Computed values

When Mg3ZnS4 [P4/mmm, #123] is calculated with LDA, the unit-cell parameter a is 3.603 Å, the c is 10.18 Å, the density is 3.348 g/cm³, the mean nearest-neighbour (NN) spacing is 2.519 Å and the separation of the closest pair of atoms is 2.500 Å.
We ran HSE06@PBE on the (010) surface of GeSi2N4 [P21/m] (4.5 Å film) and found that its EA is 4.85 eV.
When As_Te in pyrite-type MgTe2 [Pa-3, #205] (1 of 16 replaced) is calculated with SevenNet-l3i5 (machine-learned potential), the ΔE_sub is 0.75 eV.
When Ba2N [R-3m, #166] is calculated with LDA, the formation energy from the elements is -0.86 eV/atom.
When La4Zr3O12 [R-3, #148] is calculated with PBEsol, the unit-cell parameter a is 5.805 Å, the c is 26.41 Å, the density is 6.602 g/cm³, the mean nearest-neighbour (NN) spacing is 2.138 Å and the mean interatomic distance between zirconium and its 6 nearest neighbouring atoms is 2.098 Å.
When HfZrN2 [P4/nmm, #129] is calculated with PBEsol, the unit-cell parameter a is 3.197 Å and the c is 9.054 Å.
When Y4PS3 [Pm-3m, #221] is calculated with LDA, the theoretical band gap E_g is 0.00 eV.
When a (001)-oriented slab of GaAl4 (approximately 12 Å thick, {311} in cubic notation) is calculated with MS2, the work function φ is 4.11 eV.
When the (11-20) surface of CdZnTe2 [R3m, #160] (9.0 Å thin film) is calculated with HSE06+D3(BJ), the theoretical lowest direct bandgap is 2.292 eV.
We ran PBEsol on the (110) surface of AlAs (8.0 Å thin film) and found that its VBM depth below vacuum is 5.40 eV. Experiment gives AlAs (F-43m) an ionisation energy of 6 eV.
When NbW3S2Se6 [P3m1, #156] is calculated with r²SCAN+D3(BJ), the unit-cell parameter a is 3.304 Å and the c is 25.62 Å.
We ran r2SCAN on the (100) surface of GeSiO4 [Cmmm, #65] (15.3 Å thin film) and found that its VBM depth below vacuum is 8.33 eV.
We ran MACE-MPA-0 (machine-learned potential) on Cd2Zn2SSe3 [Pm] and found that its bulk modulus B_0 is 49 GPa.
When the (001) surface of CoCu [P2/m, #10] (6.1 Å thin film) is calculated with WC, the density of electronic states g(E) within roughly 0.2 eV on either side of the Fermi level is 0.999 states/eV per atom, the spin polarisation near the Fermi level is -67.86 % and the max. atomic spin moment m_s is 1.697 Bohr magnetons.
When Vac_N[0] in Hf5CN4 [I4/m, #87] (30-atom supercell, referenced to the pure elements) is calculated with PBEsol, the formation energy E_f is 3.73 eV.
When a 2D form of GaTe is calculated with PBE, the formation energy from the elements is -0.36 eV/atom.